DFT results

DFT-r2SCAN gives rock-salt lead selenide (space group Fm-3m, #225) a density of 8.06 g/cm³, an energy relative to the most stable decomposition products of -370 meV/atom and an atomization energy per atom of 3.35 eV atom⁻¹. When it is measured, the density is 8.274 g/cm³ (NaCl type, 300 K) and the cohesive energy is 523 kJ/mol (heats of formation). DFT-r2SCAN predicts that SrIn2P2 (space group P63/mmc) has a density of 4.77 g/cm³, an energy relative to the most stable decomposition products of -72 meV/atom and an atomization energy per atom of 3.46 eV atom⁻¹.